Computed values

Sn-substituted perovskite SrZrO3 (2 Sn on Zr sites per 8 formula units) (one quasi-random atomic arrangement, vanishing stress tensor, symmetry P21/m, pseudo-cubic axes a, b, c from shortest to longest) was studied in DFT (LDA) (remark: not checked against measurements), where its lattice parameter a equals 4.038 Å, its b-axis lattice constant equals 4.044 Å, its cell length c equals 4.046 Å, its unit-cell volume per formula unit (V/Z) equals 66.09 Å3, its average inter-octahedral bond angle at the shared anions equals 155.0 ° and its largest cell-angle deviation Δθ_max from 90° equals 0.5 °.
Within PBEsol on HSE06 geometries, a Mg–Be defect pair (Mg_Si–Be_Si) in 4H-silicon carbide (P63mc, no. 186) (4H polytype, charge 0, spin 1, on the hexagonal site of Si and the hexagonal site of Si, about C1 symmetry, nucleus: Be with 3 C at 1.79 to 1.82 Å, part of the defect, 3.6 Å from the atom with the most spin) (remark: may be spin-contaminated) is found to have an isotropic hyperfine coupling constant for ⁹Be of 0.19 MHz, a ⁹Be anisotropic hyperfine parameter b (A∥ = a + 2b) of 0.05 MHz, a ⁹Be quadrupole coupling constant of 1.31 MHz and a local spin population from Voronoi analysis of 0.006 electrons.
O3 adsorbed on the Pt(111)(2×2)-O surface with O in fcc hollows at 1/4 ML (molecularly adsorbed at 0.94 per nm²) was studied in rev-vdW-DF2 (remark: at best metastable, as a reacted form is lower in r2SCAN+rVV10; a bond of the surface opens), where its shortest O(adsorbate)-Pt(surface) bond length equals 2.03 Å.
Within rev-vdW-DF2, an ordered monolayer of the phosphonic acid C11H25O4P (R-PO(OH)2 → RPO3H* + ½ H2, R = 11-hydroxyundecyl) on clean Al(111) single-crystal surface (packing density 3.63 molecules/nm², 1 per supercell) (remark: not checked against measurements; a thicker slab binds a little more weakly) is found to have a ΔE_rxn per molecule (vs uncoated surface + gas, negative if favourable) of -3.42 eV and a grafting energy per unit area from the vapour onto the ungrafted surface (negative = favourable) of -12.4 eV/nm².
the vapor-phase conversion of ZrF4 to Zr(N(CH3)2)F3 by protonolysis with HN(CH3)2 (byproduct HF) was studied in PBE0-D3(BJ)//ωB97X-D3(BJ) (remark: the same calculation in ωB97M-V missed its lab check on transition metals' reaction enthalpies), where its ΔH of reaction at 298 K equals 95.2 kJ/mol.
Within HSE06 ΔSCF, an O atom (bonded to 1 Zn at 1.99 Å and 3 In at 2.10 to 2.27 Å; 0.2 Å from the defect's centre; 4.1 Å into the amorphous In3GaZn2O8 from the interface) at an O vacancy (charge +2; 4.0 Å into the amorphous In3GaZn2O8 from the interface) in a stack of amorphous HfO2 on amorphous In3GaZn2O8 (remark: atoms' shifts narrowly missed their lab check; one small model of the interface; atoms move off their sites; the defect has rebonded away from its first site) is found to have an oxygen 1s binding energy minus its average over the interior of the amorphous In3GaZn2O8 lacking the defect of 0.79 eV.
Within transition-state theory on rev-vdW-DF2//r²SCAN+rVV10, the reaction OH* + EtOH → OEt* + H2O (surface group's replacement) on α-cristobalite SiO2(101) at a hydroxyl coverage of 4.9 nm⁻² (one OH per silanol Si) (A_cell = 1.63 nm²) (remark: not checked against measurements) is found to have a base-10 logarithm of the forward reaction rate constant (s⁻¹) from the adsorbed complex at 300 °C of 0.6 and a base-10 logarithm of the forward reaction rate constant (s⁻¹) from the adsorbed complex at 400 °C of 2.3.
Ag on Zn's site next to N on O's site in wurtzite ZnO (P63mc) (charge +2, spin 1, about Cs symmetry, nucleus: O with 4 Zn at 1.90 to 2.01 Å, 2.86 Å from the atom with the most spin, mean of 2 alike) was studied in DFT-HSE06, where its ¹⁷O principal hyperfine coupling constant (smallest in magnitude) equals -2.48 MHz, its ¹⁷O A-tensor eigenvalue of intermediate magnitude equals -2.98 MHz, its oxygen-17 hyperfine interaction tensor eigenvalue farthest from zero equals -7.68 MHz and its core contribution to the ¹⁷O Fermi contact term equals 1.28 MHz.
Within DFT-r2SCAN, a vacancy–Be defect pair (Va_Ga–Be_Ga) in zinc-blende gallium arsenide (F-43m, no. 216) (spin-polarized, total moment 2 μB at charge state -2 and 1 μB at charge state -3) (remark: the pair isn't bound at some charges) is found to have a generalized coordinate change ΔQ, charge states -2/-3 of 2.02 amu^½ Å and a max. atomic displacement, -2/-3 of 0.10 Å.
Within DFT-r2SCAN, a Cu–La defect pair (Cu_i–La_Al) in alpha-alumina (R-3c, no. 167) (charge +1, atom: Cu with 6 O at 2.02 to 2.12 Å and 2 Al at 2.17 to 2.26 Å, part of the defect) is found to have a ground-state Bader charge of Cu of 0.55 e.
Within r²SCAN+rVV10, an O atom (in CH2O; bonded to C, and to 2 Ir of the surface) of the adsorbed product of the step OMe* → H2C=O* + H* (earlier: OMe is adsorbed alone) on bare Ir(111) (coverage 0.98 per nm²) (remark: the product may have lower forms) is found to have a r(O-C) of 1.42 Å, a r(O_ads–Ir_surf) of 2.16 Å and a z coordinate relative to the highest non-hydrogen atom of the slab without adsorbate of 1.7 Å.
An O atom (bonded to 4 In at 2.12 to 2.20 Å) in amorphous In2O3 (a-In2O3) (sample 5, generated by quenching, no defect introduced) was studied in r²SCAN with semicore states (remark: such values missed their lab check; a learned potential made the glass), where its ¹⁷O C_Q equals -2.31 MHz.
An ordered monolayer of the sulfonic acid C12H26O3S (R-SO3H → RSO3* + H*, R = dodecyl, H* on a surface anion) on bare GaN(10-10) (2.43 molecules per nm², 2 per cell) was studied in rev-vdW-DF2, where its no. of gauche bonds in tails equals 0 per cell, its average number of molecule–surface bonds equals 2 per molecule and its average adsorbate–substrate bond length d(O–Ga) equals 2.00 Å.
The band of the symmetric N-H stretch of weakly hydrogen-bonded NH2 bonded to Si (3 modes per cell) at the reacting site before the step N-H* + Mo(NtBu)2(NMe2)2 → N-Mo(NtBu)2(NMe2)* + HNMe2 on β-Si3N4(0001) with NH2 and NH coverages of 6.0 and 6.0 nm⁻² (1.5 nm² per periodic cell) was studied in DFT-PBEsol (remark: not checked against measurements; rough, from few k-points), where its IIR per cell (in-plane, x + y) equals 760 km/mol.
interstitial O near the interface of SiO2 on Si(111) (0.6 Å into the Si from interface 1, bonded to 2 Si at charge 0, bonded to 2 Si at charge -2) was studied in DFT-HSE06 (remark: one site in one model; its rebonding leaves an atom further out short of a bond), where its net spin moment of the cell at charge -1 equals 1 Bohr magnetons, its shortest bond length of the O atom, to Si, charge state -1 equals 1.666 Å, its q_IAO(O), charge state -1 equals -0.93 e and its max. Hirshfeld spin per atom (Si, q = -1) equals 0.29 Bohr magnetons.
A Nb–Ge defect pair (Nb_Zr–Ge_Zr) in m-zirconia (charge 0, spin 1/2, about C1 symmetry, nucleus: Ge with 3 O at 1.84 to 1.86 Å, part of the defect and with the most spin) was studied in PBEsol on HSE06 geometries (remark: this charge is never the stable one), where its e²qQ/h of ⁷³Ge equals 23.1 MHz and its local spin population from Voronoi analysis equals 0.419 electrons.